Calculated properties

Crystal, Symmetry, Functional, Result
LiUNbO6, No. 14, r²SCAN shifted to the HSE06 gap, refractive index at 589 nm for light polarized along c 2.09; refractive index n_b at 589 nm 2.10; refractive index n at 589 nm for polarisation normal to (100) 2.10
Na4CaP2, No. 166, r²SCAN shifted to the HSE06 gap, ordinary refractive index at 589 nm 3.12; refractive index at 589 nm for light polarized along c 3.19